Computed values

When an In atom (bonded to 6 O at 2.09 to 2.40 Å) in a-InGaZnO4 obtained at a quenching rate of 3 K ps⁻¹ (pristine structure from quench run 3) is calculated with HSE06 on r²SCAN geometries (remark: such values missed their lab check, which had only other elements; a learned potential made the glass), the ¹¹⁵In NMR quadrupolar coupling parameter C_Q is 209 MHz.